r2SCAN meta-GGA gives Sc6Mg23 in Fm-3m a volume per atom of 23.2 Å3/atom. r2SCAN meta-GGA predicts that double perovskite LiSm2IrO6 has a modulus of elasticity in shear of 60.4 GPa, an elastic modulus of 157 GPa, a Poisson's coefficient ν of 0.30, a theoretical density of 8.43 g/cm^3, a bulk modulus (K) of 131 GPa and a Ranganathan–Ostoja-Starzewski anisotropy index of 0.43. r2SCAN meta-GGA predicts that NbRh2Pd2 in Cmcm has a ρ × λ (worst axis) of 22.9 ×10⁻¹⁶ Ω m². r2SCAN meta-GGA gives La3ZnGe3 in Imm2 a volume per atom of 25.4 Å3/atom. r2SCAN meta-GGA gives Ta2Al in I4_1/amd, #141 (remark: metallic, and in good metals electrons carry most of the heat) a B/G of 2.83, a longitudinal speed of sound of 4.58 km s⁻¹, a speed of sound (transverse waves) of 2.25 km s⁻¹, a Debye sound velocity vD of 2.52 km s⁻¹, a θD of 291 K and a minimum phonon thermal conductivity of 0.76 W/(m K). r2SCAN meta-GGA predicts that VCo4Pt in P6/mmm, #191 has an unscreened plasma frequency of 4.99 eV, an rms band velocity at the Fermi level of 3.84 ×10⁵ m/s, a resistivity–mean free path product (ρλ) of 9.15 ×10⁻¹⁶ Ω m², a minimum unscreened plasma frequency of 4.31 eV, a maximum Drude plasma frequency of 5.30 eV and a product of resistivity and electron mean free path along the most favourable axis of 8.25 ×10⁻¹⁶ Ω m². r2SCAN meta-GGA predicts that ScNiRhIn in F-43m has a spectral reflectance R(λ) at 450 nm of 42 %, a spectral reflectance R(λ) at 550 nm of 44 %, a spectral reflectance R(λ) at 633 nm of 46 % and a spectral reflectance R(λ) at 650 nm of 46 %. r2SCAN meta-GGA gives PtZn5 in Cmmm a volume per atom of 14.0 Å3/atom.